Computed values

Formula & Symmetry & Case & Functional & Remark & Result & measured \\
\hline
orthorhombic Ga$_{3}$AsSb$_{2}$(110) slab & Cmc2$_{1}$ & 12.4 Å thin film & r2SCANh+D4 & - & E$_{vac}$ − E$_{VBM}$ 5.16 eV & - \\
hexagonal LiC$_{6}$(10$\bar{1}$0) slab & P6/mmm & 11.2 Å thin film & DFT (PBEsol) & - & WF 5.52 eV & - \\
hexagonal SiSn & P$\bar{6}$m2 & - & DFT (r2SCAN) & - & cell length a 4.231 angstrom; length of lattice vector c 6.992 angstrom; calculated density 4.498 g cm⁻³; nearest-neighbor distance averaged over all atoms 2.485 angstrom; average distance between Sn and its 4 nearest neighbours 2.660 angstrom & - \\
MgO & Fm-3m & (110) surface, 10.4 Å film & PBE0@PBE & - & E$_{vac}$ − E$_{VBM}$ 6.37 eV & MgO (Fm-3m): ionisation energy = 6.7 eV (MIES) \\
triclinic Ga$_{3}$Al$_{9}$O$_{17}$N & P1 & - & PBE+D3(BJ) & - & maximum local spin moment 0.549 μB & - \\
3R-MoSe2 & R3m & sheet, 3 layers & PBE+D3(BJ) & - & nearest-neighbor distance averaged over all atoms 2.529 angstrom; out-of-plane distance between the outermost atoms 16.06 angstrom; mean interlayer spacing ⟨d⟩ 6.354 angstrom & - \\
bcc Li & - & point defect V$_\text{Li}$ (q = 0), supercell of 32 atoms & DFT (PBE) & - & average outward displacement of the defect's nearest neighbors -0.176 angstrom; max. displacement of host atoms 0.176 angstrom & - \\
MoSeS & C2/m & sheet, 1 layer & DFT (LDA) & - & CBM effective mass 0.50 m_e & - \\
MnCoF4 & Cmmm & (100) surface, 6.7 Å film & DFT (PBEsol) & not the ground state & WF 5.28 eV & - \\
alpha-TiO(010) slab & C2/m & 6.1 Å thin film & DFT (r2SCAN) & doubtful: it includes the strain energy of another functional's geometry & γ$_{surf}$ 1.30 J m-2 & - \\
Sn3SeTe2 & P-3m1 & (10-10) surface, 11.4 Å film & DFT (PBEsol) & - & γ$_{surf}$ 0.41 J m-2 & - \\
SrPbPI & R3m & sheet, 2 layers & rev-vdW-DF2 & - & cleaving energy 0.60 J m-2 & - \\
triclinic InGa$_{2}$Al$_{3}$P$_{6}$ & P1 & - & DFT (PBEsol) & - & CBM effective mass 0.34 m_e & - \\
1T-PtSe$_{2}$ & P$\bar{3}$m1 & point defect V$_\text{Se}$ (q = 0), Pt-rich case, periodic cell with 27 atoms & DFT (PBEsol) & - & formation energy E$_{f}$ 1.57 eV & - \\
LiCu3 & I4/mmm & (100) surface, 5.5 Å film & DFT (PBE) & - & nearest-neighbor distance averaged over all atoms 2.490 angstrom; film thickness (nucleus to nucleus) 4.108 angstrom; shortest nearest-neighbor distance 2.396 angstrom & - \\
tetragonal Mn$_{2}$B(101) slab & I4/mcm & 8.0 Å thin film & BLYP & doubtful: it includes the strain energy of another functional's geometry & γ$_{surf}$ 2.88 J m-2 & - \\